Calculated properties

Within DD-r²SCANH with spin-orbit coupling, BaLuAgSe<sub>3</sub> [Cmcm] is found to have a calculated band gap of 2.37 eV.

Within DFT-r2SCAN, Mn4ZnC2 [Pnma] is found to have a largest atomic moment of 2.77 μB, a magnetisation of 1.58 T, a size of the spin polarisation at Fermi level of 60 % and a lead of parallel spins over the best other order of 53 meV per magnetic atom.

A (001) slab of CdZnTe<sub>2</sub> [I-42d] was studied in r²SCAN+rVV10, where its surface energy equals 0.50 J/m².

Cs<sub>4</sub>In<sub>3</sub>AlSi<sub>2</sub>P<sub>8</sub> [P2<sub>1</sub>2<sub>1</sub>2] was studied in r²SCAN+rVV10, where its mean linear thermal expansion at 300 K in the full quasi-harmonic approximation by r2SCAN equals 16.2 10⁻⁶/K and its share of the positive part of the expansion at 300 K that modes with a negative Grüneisen parameter cancel, by r2SCAN equals 0.00 %.

Within DFT-r2SCAN, BiGa2S4 [P4/nnc] is found to have a density of 4.53 g/cm³, an energy above competing phases of -34 meV/atom and a cohesive energy of 3.54 eV/atom.

Li<sub>3</sub>SrCaPN<sub>4</sub> [P2<sub>1</sub>] was studied in DFT-r2SCAN, where its calculated band gap equals 2.97 eV.

Within DFT-r2SCAN, Ta<sub>2</sub>CoAl<sub>3</sub> [R-3m] is found to have a largest atomic moment of 1.16 μB, a magnetisation of 0.00 T, a size of the spin polarisation at Fermi level of 0.00 % and a lead of parallel spins over the best other order of -48.4 meV per magnetic atom.

L12 ScGa<sub>3</sub> was studied in DFT-r2SCAN, where its density equals 6.25 g/cm³, its energy above competing phases equals -45 meV/atom, its cohesive energy equals 3.65 eV/atom and its states at Fermi level equals 0.43 per eV per atom.

Within DFT-r2SCAN, Be3Ga2Si6O18 [C222] is found to have a formation energy of -2.76 eV per atom.

Within DFT-r2SCAN, a (0001) slab of C<sub>53</sub>O [R3m] (remark: may be polar) is found to have a surface energy of 4.75 J/m².

Lu<sub>2</sub>Se<sub>3</sub> [R-3m] was studied in DFT-HSE06, where its calculated band gap equals 2.51 eV.

LiScSe<sub>2</sub> [R-3m] was studied in r²SCAN+rVV10, where its formation energy equals -1.84 eV per atom.

The (201) surface of GeAs2Se4 [P42/m] was studied in r²SCAN+rVV10, where its surface energy equals 0.36 J/m².

Tl<sub>2</sub>CdSiS<sub>4</sub> [I-42m] was studied in DFT-r2SCAN, where its density equals 5.67 g/cm³, its energy above competing phases equals 27 meV/atom and its cohesive energy equals 3.42 eV/atom.

Measurements on BiPtTe (pyrite type) find a band gap of 0 eV (a metal, no gap). BiPtTe [P2<sub>1</sub>/m] was studied in r²SCAN+D4, where its calculated band gap equals 0.00 eV.

Within r²SCAN+rVV10, PbIn<sub>4</sub>Te<sub>3</sub> [I4/mcm] is found to have a formation energy of -0.27 eV per atom.

Within DFT-r2SCAN, a (102) slab of Ba<sub>2</sub>HfZrN<sub>4</sub> [P4/nmm] (remark: on (102), C next to Hf, H to Hf and N) is found to have a barrier to splitting adsorbed CH4 in r2SCAN of 0.67 eV, a barrier to splitting gaseous CH4 in r2SCAN of 0.48 eV and a transition-state energy for splitting CH4 in r2SCAN of 0.48 eV.

Within DFT-r2SCAN, Ti<sub>6</sub>Pd<sub>16</sub>Si<sub>7</sub> [Fm-3m] is found to have a bulk modulus of 191 GPa.

Cd<sub>2</sub>SiO<sub>4</sub> [Fd-3m] was studied in the study of doping limits (r²SCAN, against HSE06's band edges), where its p-type doping limit above the valence-band top equals 0.73 eV and its n-type doping limit below the conduction-band bottom equals -0.32 eV.

Ti15S28 [P-1] was studied in r²SCAN+rVV10, where its formation energy equals -1.55 eV per atom.

Within DFT-r2SCAN, Mg(CN)<sub>2</sub> [P-43m] is found to have a formation energy of -0.14 eV per atom.

CrCo7As24 [R-3] was studied in DFT-r2SCAN, where its density equals 6.67 g/cm³, its energy above competing phases equals 14 meV/atom and its cohesive energy equals 3.56 eV/atom.

A (11-26) slab of Ti<sub>3</sub>N [R-3c] was studied in DFT-r2SCAN, where its surface energy equals 2.40 J/m².

Within r²SCAN+D4, GeSi<sub>4</sub>As [I4<sub>1</sub>/a] is found to have a bulk modulus of 79 GPa.

Cu<sub>15</sub>Zn<sub>2</sub>Ga<sub>8</sub>Al<sub>7</sub>Te<sub>32</sub> [P1] (spin-paired calculation) was studied in HSEsol, where its density equals 5.72 g/cm³.

LaYMgO4 [Pnma] was studied in DFT-r2SCAN, where its formation energy equals -3.39 eV per atom.

monoclinic GeO2 [P21/c] was studied in the study of doping limits (r²SCAN, against HSE06's band edges), where its p-type doping limit above the valence-band top equals 1.04 eV.

Within DFT-r2SCAN, NiAg<sub>6</sub>Au<sub>17</sub> [Immm] is found to have a shear modulus of 27 GPa and a Young's modulus of 77 GPa.

Within HSEsol, RbCu15ZnBe7Ge8Te32 [P1] is found to have a density of 5.86 g/cm³.

Within DFT-r2SCAN, CaTh<sub>4</sub>N<sub>4</sub> [P2/m] is found to have a formation energy of -1.43 eV per atom.

Sc<sub>2</sub>Ir<sub>3</sub>Al<sub>9</sub> [C2/c] was studied in r²SCAN, Reuss's bound at 300 K, where its Reuss bulk modulus at 300 K by r2SCAN equals 139.3 GPa.

Within r²SCANh, CuZn7Al7GeP8S8 [Cm] is found to have a formation energy of -0.83 eV per atom.